Within r²SCAN, a vacancy of O next to interstitial H in HfZrO4 in Pc (on the O site with 2 Hf + 2 Zr neighbours at a mean 2.19 Å, net spin 1 μB at charge 0 and 0 μB at charge -1, in a metastable form at charge 0) (remark: one charge is never the lowest (negative U); the host also self-traps holes; such energies were too low in their lab check) is found to have a vertical luminescence energy for valence-band hole capture, initial defect charge -1 of 3.01 eV. A nearest-neighbor H_i–N_O pair in InGaZnO4 in P2/m (with its cations ordered, on the O site with 2 Ga + 2 Zn neighbours at a mean 2.03 Å, net spin 1 μB at charge +1 and 0 μB at charge 0, in a metastable form at charge 0) was studied in HISS (remark: one charge is never the lowest (negative U); the pair isn't bound at some charges; such values missed their lab check), where its vertical optical emission energy, conduction band to defect, charge +1 before capture equals 0.49 eV, its vertical optical transition energy for electron ionization at q = 0 equals 3.32 eV, its vertical luminescence energy for valence-band hole capture, initial defect charge 0 equals 0.73 eV and its E_abs for hole photoemission to the valence band from q = +1 (vertical) equals 3.55 eV. Within HSE, N on O's site in ZrSiO4 in I41/amd (net spin 1 μB at charge +2 and 0 μB at charge +1, in a metastable form at charge +2) (remark: one charge is never the lowest (negative U); the same atoms are lower as another defect; such energies were too low in their lab check) is found to have a vertical optical emission energy, conduction band to defect, charge +2 before capture of 4.04 eV and an E_abs for hole photoemission to the valence band from q = +2 (vertical) of 2.42 eV. Within HISS, C on O's site next to a vacancy of O in monoclinic HfO2 in P21/c (on the O site with 4 Hf neighbours at a mean 2.20 Å and the O site with 3 Hf neighbours at a mean 2.08 Å, net spin 1 μB at charge +3 and 0 μB at charge +2, in a metastable form at charge +3) (remark: it has rearranged away from the named sites; one charge is never the lowest (negative U); such values missed their lab check) is found to have a vertical optical emission energy, conduction band to defect, charge +3 before capture of 2.81 eV and a vertical optical transition energy for electron ionization at q = +2 of 4.99 eV. Mn on Al's site in wurtzite AlN in P63mc (net spin 3 μB at charge +1 and 4 μB at charge 0) was studied in HISS (remark: such values missed their lab check), where its vertical optical emission energy, conduction band to defect, charge +1 before capture equals 4.29 eV, its vertical optical transition energy for electron ionization at q = 0 equals 5.95 eV, its vertical luminescence energy for valence-band hole capture, initial defect charge 0 equals 0.67 eV and its E_abs for hole photoemission to the valence band from q = +1 (vertical) equals 2.32 eV. B on Si's site next to C on N's site in β-Si3N4 in P63/m (on the N site with 3 Si neighbours at a mean 1.73 Å, net spin 0 μB at charge 0 and 1 μB at charge -1) was studied in DD-r²SCAN (remark: such values missed their lab check), where its vertical optical emission energy, conduction band to defect, charge 0 before capture equals 1.48 eV, its vertical optical transition energy for electron ionization at q = -1 equals 5.83 eV, its vertical luminescence energy for valence-band hole capture, initial defect charge -1 equals 1.12 eV and its E_abs for hole photoemission to the valence band from q = 0 (vertical) equals 5.47 eV. Within DD-r²SCAN, Cr on Ga's site in zinc-blende GaSb in F-43m (net spin 3 μB at charge 0 and 4 μB at charge -1) (remark: may be a broken-symmetry spin state; such values missed their lab check) is found to have a vertical optical emission energy, conduction band to defect, charge 0 before capture of 0.30 eV, a vertical optical transition energy for electron ionization at q = -1 of 0.44 eV, a vertical luminescence energy for valence-band hole capture, initial defect charge -1 of 0.26 eV and an E_abs for hole photoemission to the valence band from q = 0 (vertical) of 0.41 eV. Within DD-r²SCAN, a nearest-neighbor H_i–Si_C pair in 4H-SiC in P6_3mc (on the quasi-cubic site of C, net spin 0 μB at charge +1 and 1 μB at charge 0, in a metastable form at charge 0) (remark: one charge is never the lowest (negative U); such values missed their lab check) is found to have a vertical optical emission energy, conduction band to defect, charge +1 before capture of 0.58 eV, a vertical optical transition energy for electron ionization at q = 0 of 1.92 eV, a vertical luminescence energy for valence-band hole capture, initial defect charge 0 of 1.58 eV and an E_abs for hole photoemission to the valence band from q = +1 (vertical) of 2.93 eV. Within HSE, Mg on C's site next to a vacancy of C in C in Fd-3m (net spin 2 μB at charge -2 and 1 μB at charge -3) (remark: an unsure charge correction; such energies were too low in their lab check) is found to have a vertical optical emission energy, conduction band to defect, charge -2 before capture of 0.99 eV, a vertical optical transition energy for electron ionization at q = -3 of 1.08 eV, a vertical luminescence energy for valence-band hole capture, initial defect charge -3 of 4.21 eV and an E_abs for hole photoemission to the valence band from q = -2 (vertical) of 4.30 eV. Interstitial C in monoclinic ZrO2 in P21/c (net spin 0 μB at charge +4 and 1 μB at charge +3, in a metastable form at charge +4) was studied in HSE (remark: one charge is never the lowest (negative U); such energies were too low in their lab check), where its vertical optical emission energy, conduction band to defect, charge +4 before capture equals 0.67 eV and its vertical optical transition energy for electron ionization at q = +3 equals 4.66 eV. Within DD-r²SCAN, Cu on Ga's site in zinc-blende GaAs in F-43m (net spin 2 μB at charge 0 and 1 μB at charge -1) (remark: such values missed their lab check) is found to have a vertical optical emission energy, conduction band to defect, charge 0 before capture of 1.01 eV, a vertical optical transition energy for electron ionization at q = -1 of 1.14 eV, a vertical luminescence energy for valence-band hole capture, initial defect charge -1 of 0.21 eV and an E_abs for hole photoemission to the valence band from q = 0 (vertical) of 0.34 eV. A Si_Al center in alpha-Al2O3 (net spin 1 μB at charge 0 and 0 μB at charge -1, in a metastable form at charge 0) was studied in HISS (remark: it has rearranged away from the named sites; one charge is never the lowest (negative U); such values missed their lab check), where its vertical optical emission energy, conduction band to defect, charge 0 before capture equals 0.71 eV, its vertical optical transition energy for electron ionization at q = -1 equals 5.08 eV, its vertical luminescence energy for valence-band hole capture, initial defect charge -1 equals 4.37 eV and its E_abs for hole photoemission to the valence band from q = 0 (vertical) equals 8.73 eV.